First-principles data

Crystal	Symmetry	Case	Theory	Net spin moment of the cell [μB]	Largest spin moment on one atom [μB]
VCoNiSi3	R3m	neutral Co-on-Si antisite (next to 3 Co and 1 Ni), 24-atom cell	LAK	1.001	1.765
tetragonal CdCr₂Se₄	#141	P(Se) center, on 1 of 16 sublattice sites	PBEsol	23	2.927